{"compound": "Zn₂SO", "space_group": "#8", "method": "GLLB-SC", "CBM effective mass [m_e]": 0.21}